Simulation summary

formula & space group & method & net magnetic moment μ [Bohr magnetons per atom] \\
\hline
orthorhombic Mn2O3S & Pmc2_1 & DFT (PBEsol) & 1.0 \\
orthorhombic O4TaTi & Cmmm & DFT (PBEsol) & 0.1 \\